DFT results

ScGaIn6Al2N10 (C2)
functional: HSE06
energy of mixing from ScIn3AlN5 and GaIn3AlN5 in the Imm2 structure: 2.096 meV/atom